Computed values

C2Mo2NbTa (space group P3m1, #156), P3m1-ordered, unlike-pair fraction 30% / AM05 (remark: doubtful: it includes the strain energy of another functional's geometry) / enthalpy of formation -0.40 eV atom⁻¹
NiAs-type PtBi (space group P63/mmc) / GGA-PBE / second-order elastic constant C13 76.64 GPa / second-order elastic constant C33 195.3 GPa / second-order elastic constant C44 30.11 GPa / ν_H 0.373 / polycrystalline P-wave velocity 3.211 km/s / speed of sound (shear waves, polycrystal) 1.447 km/s
BiAgO2 (space group P63/mmc) / PET-OMat-S (machine-learned potential) / atomic volume 18.9 Å³/atom
zirconia (space group Pca2_1, #29), (100) in-plane biaxial strain of +3%, no out-of-plane cell relaxation / PBEsol+D3(BJ) / average high-frequency dielectric constant 5.556 / directionally averaged long-wavelength refractive index 2.357; vs measured: unstrained ZrO2 (phase not stated): electronic permittivity 4.8 (refractive index squared), refractive index 2.2 (at 633 nm)
PbO, sheet, +0.75% biaxial strain in its plane / GGA-PBEsol / VBM depth below vacuum 4.64 eV
Na4PtRuSb4 (space group C2/m, #12), +1.5% uniaxial deformation along [010] / r²SCAN / atomic volume 25.5 Å³/atom
4H-SiC (space group P63mc), started as P63mc (form 2) / GGA-PBEsol / enthalpy of formation -0.27 eV atom⁻¹; vs measured: formation enthalpy -66.6 kJ/mol (4H)
AgCuAl2 (space group Pmmm) / GGA-PBEsol / mean density of states in a window of roughly ±0.2 eV centred on E_F 0.251 states/eV per atom / average band velocity magnitude at E_F 11.03 10⁵ m/s
Pb4Ga (space group I4/mmm) / GGA-PBEsol (remark: doubtful: the k-mesh, or the interpolation on it, may be too coarse) / mean density of states in a window of roughly ±0.2 eV centred on E_F 0.443 states/eV per atom
platinum (space group Fm-3m, #225) / SevenNet-0 (machine-learned potential) / polycrystalline P-wave velocity 3.907 km/s / speed of sound (shear waves, polycrystal) 1.512 km/s / Debye characteristic temperature from elastic data 203.7 K; vs measured: longitudinal speed of sound 4080 m/s (fcc, 293 K), transverse speed of sound 1.79 km/s (ultrasonic), Debye temperature 240 K (calorimetric, low-temperature limit)
Si8Ti2VZr (space group Pmm2, #25) / GGA-PBEsol / atomic volume 14.2 Å³/atom
Hf5N6Ta (space group P2/m, #10) / r²SCAN / mean density of states in a window of roughly ±0.4 eV centred on E_F 0.294 states/eV per atom
As3Ga2In (space group P6_3mc, #186) / SevenNet-l3i5+D3(BJ) (machine-learned potential) / enthalpy of formation -0.24 eV atom⁻¹
CNNbZr (space group R3m, #160) / optB88-vdW / mean density of states in a window of roughly ±0.2 eV centred on E_F 0.333 states/eV per atom / average band velocity magnitude at E_F 6.613 10⁵ m/s
Ga3AlAs4 (space group Pmm2) / CHGNet 0.3.0 (machine-learned potential) / atomic volume 23.7 Å³/atom
InN4YZr2 (space group Cmmm, #65) / PET-OMat-S (machine-learned potential) / enthalpy of formation -1.19 eV atom⁻¹
Li4Na2HgPb (space group P4/mmm) / SCAN / enthalpy of formation -0.33 eV atom⁻¹
C5Ta3Zr2 (space group R-3m, #166), -2.4% isotropic strain within the (0001) plane / GGA-PBEsol / atomic volume 11.2 Å³/atom
GeSi2 (space group I-4m2, #119), -2% uniaxial deformation along [001] / GGA-PBE / wavenumber of the lowest-lying optical phonon at the Brillouin zone centre (negative if imaginary) 98.20 1/cm
Ge2SeSn2Te3, freestanding sheet, +1.6% in-plane biaxial strain / DFT-LDA (remark: doubtful) / VBM depth below vacuum 4.39 eV
GeSiTa2 (space group Pmm2, #25) / GGA-PBE / atomic volume 16.5 Å³/atom
zinc germanium nitride (space group P-6m2, #187) / GGA-PBE / enthalpy of formation 0.38 eV atom⁻¹
AlAs2Ga (space group Pmn2_1, #31) / GFN1-xTB (tight binding) / B_0 62 GPa
simple cubic antimony, 1 GPa / PW91 / mean density of states in a window of roughly ±0.2 eV centred on E_F 0.494 states/eV per atom / average band velocity magnitude at E_F 15.70 10⁵ m/s
FeMn2O3 (space group P2/m, #10), (001) in-plane biaxial strain of -2.25%, no out-of-plane cell relaxation / GGA-PBE / mean density of states in a window of roughly ±0.4 eV centred on E_F 0.688 states/eV per atom / spin polarisation in the vicinity of the Fermi level -16.71 % / maximum spin magnetic moment on a single atom 4.269 μ_B / elastic strain energy 10.63 meV/atom / mean in-plane stress σ_∥ (positive = tensile) -6.719 GPa
Cu2GeO4 (space group I-42m, #121) / PET-OMat-S (machine-learned potential) / atomic volume 12.4 Å³/atom
BiCa2 (space group I4/mmm, #139) / PET-MAD-S 1.6 (machine-learned potential) / second-order elastic constant C44 22.85 GPa / ν_H 0.184 / polycrystalline P-wave velocity 3.637 km/s / speed of sound (shear waves, polycrystal) 2.263 km/s / Debye characteristic temperature from elastic data 231.8 K
GaN2Y (space group P-4m2, #115) / PBE+D3(BJ) (remark: without LO-TO splitting) / maximum zone-center phonon frequency (no LO-TO splitting) 599 1/cm
HfNb2O8V (space group Cmmm, #65), +1.6% uniaxial deformation along [001] / GGA-PBEsol / net magnetic moment μ 0.24 μB per atom
ferroelectric lithium niobate (space group R3c, #161) / AM05 / m_h* (harmonic average over directions) 1.911 mₑ
GaInS2 (space group Pmn2_1, #31) / GGA-PBEsol / B_0 36 GPa
GePt8Si7 (space group Pm, #6), sheared by +1.5% between the [100] and [001] axes / GGA-PBEsol / mean density of states in a window of roughly ±0.4 eV centred on E_F 0.255 states/eV per atom / elastic strain energy 1.062 meV/atom / shear stress 1.512 GPa